wurtzite AlN alloyed with Be and Ge at 25% and 25% of the cation sites, respectively, σ = 0, Al24Be12Ge12N48 SQS (one configuration), lowest path found for P reversal of 48 f.u., no constraint on the path
functional: r2SCAN+rVV10
remark: not checked against measurements
polarization reversal barrier: 91.6 meV per formula unit

polar orthorhombic (Pca21) HfO2 with La on 6.25% of the cation sites and Ta on 6.25% of the cation sites, (001) film, -2% biaxial strain, Hf28La2Ta2O64 SQS cell, homogeneous polarization switching via Pbcm with O crossing the cation planes
functional: r²SCAN
remark: not checked against measurements
polarization reversal barrier: 143.9 meV per formula unit
energy of the polarization-reversed state with respect to the starting state, for a fixed dopant arrangement: 0.5 meV per formula unit
ferroelectric polarization Ps along c, half of the total reversal 2P_s: 68.6 μC/cm2

Sc-doped polar orthorhombic Hf0.5Zr0.5O2 (Pca2₁) with Sc on 12.5% of cation sites and charge-compensating vacancies on 3.12% of O sites, (111) layer under equibiaxial strain of 0%, one Hf14Zr14Sc4O62 special quasi-random cell, domain-wall-free switching with interchange of spacer and polar sublayers
functional: GGA-PBEsol
remark: not checked against measurements
polarization reversal barrier: 37.5 meV per formula unit
energy of the polarization-reversed state with respect to the starting state, for a fixed dopant arrangement: 28.5 meV per formula unit
ferroelectric polarization Ps along c, half of the total reversal 2P_s: 41.2 μC/cm2

Mg-doped polar orthorhombic (Pca2_1) ZrO2 with Mg on 3.12% of cation sites, compensating vacancies on 1.56% and uncompensated vacancies on 3.12% of the O sites, zero stress, single Zr31MgO61 SQS cell, homogeneous polarization switching with polar and spacer layers interchanged
functional: HSE06 on r2SCAN+rVV10 geometries
remark: not checked against measurements
polarization reversal barrier: 36.3 meV per formula unit

polar orthorhombic (Pca21) Hf0.75Zr0.25O2 with Ti on 3.12% of the cation sites, stress-free, single Hf23Zr8TiO64 special quasirandom structure, collective polarization reversal through the Pbcm intermediate with oxygen crossing the cation planes
functional: GGA-PBEsol
remark: not checked against measurements
polarization reversal barrier: 152.9 meV per formula unit
energy of the polarization-reversed state with respect to the starting state, for a fixed dopant arrangement: -0.4 meV per formula unit
ferroelectric polarization Ps along c, half of the total reversal 2P_s: 67.6 μC/cm2

polar orthorhombic (Pca21) HfO2 with Ca on 3.12% of the cation sites and Nb on 6.25% of the cation sites, stress-free, one quasi-random Hf29Nb2CaO64 cell, uniform polarization reversal with the polar and spacer layers swapping roles
functional: r²SCAN
remark: not checked against measurements; another path to the same state is lower
polarization reversal barrier: 55.6 meV per formula unit

polar orthorhombic (Pca21) HfO2 with La on 6.25% of the cation sites and compensating vacancies on 1.56% of the O sites, (111) film at -1% biaxial strain, one quasi-random Hf30La2O63 cell, lowest unconstrained path found for polarization reversal in 32 formula units
functional: r2SCAN+rVV10
remark: not checked against measurements
polarization reversal barrier: 39.8 meV per formula unit

w-Zn0.67Mg0.33O:Be with Be at 4.17% of cation sites, unstressed, one Zn30Mg16Be2O48 SQS, uniform polarity inversion across the flat-layer hexagonal state
functional: LDA
remark: not checked against measurements
polarization reversal barrier: 67.2 meV per formula unit
energy of the polarization-reversed state with respect to the starting state, for a fixed dopant arrangement: -1.1 meV per formula unit
ferroelectric polarization Ps along c, half of the total reversal 2P_s: 86.0 μC/cm2

wurtzite GaN alloyed with Zn and Sn at 16.7% and 16.7% of the cation sites, respectively, unstressed, one Ga32Zn8Sn8N48 SQS, uniform polarity inversion across the flat-layer hexagonal state
functional: HSE06 on r2SCAN+rVV10 geometries
remark: not checked against measurements
polarization reversal barrier: 392.5 meV per formula unit

wurtzite GaN alloyed with Mg and Ti at 16.7% and 16.7% of the cation sites, respectively, Ga32Mg8Ti8N48 SQS (one configuration), (0001) film strained biaxially by +2%, homogeneous +P to -P or reverse switching through the layered hexagonal structure
functional: r2SCAN+rVV10
remark: not checked against measurements
polarization reversal barrier: 266.7 meV per formula unit
energy of the polarization-reversed state with respect to the starting state, for a fixed dopant arrangement: 1.1 meV per formula unit
ferroelectric polarization Ps along c, half of the total reversal 2P_s: 118.8 μC/cm2

polar orthorhombic (Pca21) HfO2 with La on 3.12% of the cation sites and P on 3.12% of the cation sites, σ = 0, Hf30LaPO64 SQS (one configuration), lowest path found for P reversal of 32 f.u., no constraint on the path
functional: r²SCAN
remark: not checked against measurements
polarization reversal barrier: 29.1 meV per formula unit

o-ZrO2 (Pca2₁, polar) with 3.12% of O sites vacant and uncompensated, (111) film at 0% biaxial strain, Zr32O62 cell, lowest unconstrained path found for polarization reversal in 32 formula units
functional: HSE06 on r2SCAN+rVV10 geometries
remark: not checked against measurements; a path that begins at a vacancy wasn't tried
polarization reversal barrier: 40.8 meV per formula unit

polar orthorhombic (Pca21) HfO2 with Ti on 12.5% of the cation sites, (111) film at +2% biaxial strain, one quasi-random Hf28Ti4O64 cell, uniform polarization reversal through the tetragonal structure
functional: r²SCAN
remark: not checked against measurements; the tetragonal structure is distorted
polarization reversal barrier: 49.0 meV per formula unit
energy of the polarization-reversed state with respect to the starting state, for a fixed dopant arrangement: 14.2 meV per formula unit
ferroelectric polarization Ps along c, half of the total reversal 2P_s: 38.6 μC/cm2

polar orthorhombic (Pca21) ZrO2 with Sn on 6.25% of the cation sites, (001) thin film, 0% epitaxial strain, one Zr30Sn2O64 SQS supercell, lowest unconstrained path found for ferroelectric switching of 32 f.u.
functional: LDA
remark: not checked against measurements
polarization reversal barrier: 34.1 meV per formula unit

Sr-doped polar orthorhombic Hf0.25Zr0.75O2 (Pca2₁) with Sr on 3.12% of cation sites and charge-compensating vacancies on 1.56% of O sites, zero stress, single Zr24Hf7SrO63 SQS cell, homogeneous polarization switching with polar and spacer layers interchanged
functional: LDA
remark: not checked against measurements
polarization reversal barrier: 47.2 meV per formula unit
energy of the polarization-reversed state with respect to the starting state, for a fixed dopant arrangement: 21.6 meV per formula unit
ferroelectric polarization Ps along c, half of the total reversal 2P_s: 51.5 μC/cm2

Gd-doped polar orthorhombic Hf0.5Zr0.5O2 (Pca2₁) with Gd on 6.25% of cation sites and charge-compensating vacancies on 1.56% of O sites, (001) film, +2% biaxial strain, Hf15Zr15Gd2O63 SQS cell, homogeneous polarization switching via Pbcm with O crossing the cation planes
functional: r²SCAN
remark: not checked against measurements
polarization reversal barrier: 166.9 meV per formula unit
energy of the polarization-reversed state with respect to the starting state, for a fixed dopant arrangement: 5.4 meV per formula unit
ferroelectric polarization Ps along c, half of the total reversal 2P_s: 71.2 μC/cm2